DFT results

Task: estimate the GGA-PBEsol result for Co$_{Pt}$ (next to 8 Fe, 2 Ni and 2 Pt) in monoclinic Fe-Pt-Ni compound Fe$_{4}$Pt$_{3}$Ni (No. 12) (dopant: Co, 16.7%).
Answer: electronic density of states near the Fermi level (within about 0.4 eV) 0.912 states/eV per atom, near-E$_{F}$ spin polarization -24.55 %, total magnetic moment per cell 26.23 μB and largest local spin magnetic moment μ$_{spin}$ 2.832 μB

Q: What does BEEF-vdW give for the (110) Heusler ZrNi$_{2}$Ga surface (4.3 Å thick)?
A: The electronic density of states near the Fermi level (within about 0.2 eV) is 1.031 states/eV per atom.

Q: What does r²SCAN give for SrMnTeO6 (P312)?
A: The cell volume per atom is 13.5 Å³ per atom.

Task: estimate the r²SCAN result for monoclinic Hf-Zr-Sc-Al compound Hf$_{2}$ZrScAl$_{6}$ (No. 5).
Answer: ρ$_{calc}$ 5.925 g/cc, average nearest-neighbor distance ⟨d$_{NN}$⟩ 2.724 Å, cell length a 13.87 Å, unit-cell edge length b 5.537 Å, c-axis length 9.562 Å and β (conventional cell) 90.03 deg

Q: What does r²SCAN give for O$_{F}$ in rutile-type nickel difluoride (site fraction 1/16) (remark: doubtful: the run may have ended in a false, metastable or unconverged electronic or spin state)?
A: The substitution energy E$_{sub}$ is 2.75 eV.

Q: What does r²SCAN give for tetragonal V-Ru compound VRu$_{8}$ (No. 139)?
A: The calculated band gap is 0.00 eV.

Q: What does GGA-PBEsol give for the (110) surface of Ti2Pd3Ag (P4/mmm) (8.0 Å film)?
A: The average nearest-neighbor distance ⟨d$_{NN}$⟩ is 2.658 Å, the geometric slab thickness excluding atomic radii is 6.063 Å and the separation of the closest pair of atoms is 2.577 Å.

Task: estimate the r²SCAN result for the (010) monoclinic TlHClBr surface (No. 8) (10.0 Å thick).
Answer: VBM depth below vacuum 6.35 eV

Q: What does r²SCAN give for a neutral C vacancy in V4InAlC2 (P-6m2) (32-atom cell)?
A: The electronic density of states near the Fermi level (within about 0.4 eV) is 0.651 states/eV per atom.

Q: What does r²SCAN give for trigonal magnesium iron aluminum silicide Mg$_{3}$FeAl$_{9}$Si$_{5}$ (No. 157)?
A: The cell length a is 6.587 Å and the c-axis length is 7.840 Å.

Task: estimate the r²SCAN result for Cd$_{Mg}$ in rhombohedral Mg-Fe-Sn compound Mg$_{2}$Fe$_{3}$Sn (No. 166) (site fraction 1/8).
Answer: electronic density of states near the Fermi level (within about 0.4 eV) 0.698 states/eV per atom, near-E$_{F}$ spin polarization -52.01 %, total magnetic moment per cell 28.47 μB and largest local spin magnetic moment μ$_{spin}$ 2.629 μB

Q: What does SevenNet-l3i5 (machine-learned potential) give for rhombohedral CsRbHCl (No. 160)?
A: The elastic modulus C$_{44}$ is 7.56 GPa, the polycrystalline Poisson's ratio ν (Hill average) is 0.028, the polycrystalline longitudinal sound velocity is 2.112 km/s, the polycrystalline shear wave velocity is 1.472 km/s and the Debye characteristic temperature from elastic data is 143.7 K.

Q: What does r²SCAN give for Sn$_{Se}^{0}$ (site 4 of 6) in a sheet of TiSnSSe$_{3}$ (36 atoms per supercell)?
A: The electronic density of states near the Fermi level (within about 0.4 eV) is 0.295 states/eV per atom.

Q: What does r²SCAN give for a (10$\bar{1}$0) slab of chromium palladium phosphide CrPdP (thickness ≈ 11 Å, Mo substituted for the outermost Cr) (remark: doubtful)?
A: The electronic density of states near the Fermi level (within about 0.2 eV) is 0.421 states/eV per atom, the near-E$_{F}$ spin polarization is 27.33 % and the largest local spin magnetic moment μ$_{spin}$ is 3.409 μB.

Task: estimate the PET-MAD-S 1.6 (machine-learned potential) result for cubic palladium bismuth arsenide PdBiAs (No. 198).
Answer: polycrystalline longitudinal sound velocity 3.657 km/s, polycrystalline shear wave velocity 1.786 km/s and Debye characteristic temperature from elastic data 213.1 K

Task: estimate the HSE result for tetragonal Ti-Pt-Ga compound Ti$_{3}$Pt$_{2}$Ga (No. 123).
Answer: electronic density of states near the Fermi level (within about 0.4 eV) 0.701 states/eV per atom

Q: What does r²SCAN give for Ga$_{Cu}$ in stannite Cu$_{2}$ZnSiTe$_{4}$ (site fraction 1/8)?
A: The cell length a is 6.054 Å, the c-axis length is 11.91 Å, the average distance from the impurity site to the 4 nearest atoms is 2.684 Å and the relative variation of the volume per atom is 2.607 %.

Task: estimate the r²SCAN+rVV10+SOC result for Sn$_{V}$ in trigonal Ta$_{5}$VCN$_{5}$ (No. 156) (site fraction 1/4) (remark: doubtful: it includes the strain energy of another functional's geometry).
Answer: substitution energy E$_{sub}$ 5.53 eV

Task: estimate the MS1 result for monoclinic Hf$_{4}$SeS$_{3}$Te$_{4}$ (No. 8) (remark: doubtful: it includes the strain energy of another functional's geometry).
Answer: heat of formation -1.17 eV/atom

Q: What does GGA-PBEsol give for the (010) surface of Ag2HgSiS3Se (Cm) (7.9 Å film)?
A: The calculated smallest valence-to-conduction band gap at the same k-point is 1.611 eV.

Task: estimate the MACE-MPA-0 (machine-learned potential) result for the (100) tetragonal Mg$_{2}$SnSiAs$_{4}$ surface (No. 82) (6.0 Å thick).
Answer: surface energy per unit area 0.55 J m⁻²

Task: estimate the r²SCAN result for Pb substituting for Tl (6-fold site) in Nb2Tl5S4Br9 (C2/m) (1 in 10).
Answer: cell length a 12.37 Å, unit-cell edge length b 16.36 Å, c-axis length 7.284 Å, average distance from the impurity site to the 6 nearest atoms 3.077 Å and relative variation of the volume per atom -0.293 %

Q: What does vdW-DF3-opt2 give for RuCu2Al6 (P-3m1) (remark: doubtful: it includes the strain energy of another functional's geometry)?
A: The heat of formation is -0.25 eV/atom.

Task: estimate the DFT-LDA result for a 2D sheet of tetragonal hafnium telluride Hf$_{3}$Te$_{2}$ (No. 139) (number of layers: 2).
Answer: work function φ 4.24 eV